DFT results

At the hybrid DFT (HSE06) level, a tungsten atom occupying a silicon lattice site (WSi) in 3C-CSi (No. 216) (3C polytype, charge 0, spin 1, about Td symmetry, nucleus: Si with 4 C at 1.87 to 1.89 Å, 3.12 Å from the atom with the most spin, mean of 12 alike) shows a local spin population from Voronoi analysis of 0.022 electrons, a s-orbital spin population in the atom's PAW sphere of 0.006 electrons, a p contribution to the site's PAW-sphere spin magnetisation of 0.009 electrons and a d-projected spin magnetization within the atom's PAW sphere of 0.001 electrons.
According to PBEsol on HSE06 geometries, C on O's site next to Sr on Hf's site in HfZrO4 (Pc) (polar orthorhombic phase, Hf and Zr in alternate (001) planes, charge -1, spin 1/2, on the O site with 2 Hf and 1 Zr at a mean 2.11 Å, about C1 symmetry, nucleus: Hf with 7 O at 1.99 to 2.60 Å and 1 C at 2.17 Å, 2.17 Å from the atom with the most spin) has a local spin population from Voronoi analysis of 0.021 electrons.
At the hybrid DFT (HSE06) level, the fluorine-yttrium pair (FO–YHf) in monoclinic HfO$_{2}$ (charge +1, spin 1/2, on the O site with 3 Hf at a mean 2.08 Å, about C1 symmetry, nucleus: F with 2 Hf at 2.11 to 2.26 Å and 1 Y at 2.23 Å, part of the defect, 2.82 Å from the atom with the most spin) shows a local spin population from Voronoi analysis of 0.001 electrons and a p contribution to the site's PAW-sphere spin magnetisation of 0.001 electrons.
According to PBEsol on HSE06 geometries, Nb on Zr's site next to Si on Zr's site in monoclinic ZrO2 (P21/c) (charge -1, spin 1, about C1 symmetry, nucleus: Si with 4 O at 1.65 to 1.69 Å, part of the defect, 3.6 Å from the atom with the most spin) has a local spin population from Voronoi analysis of 0.011 electrons.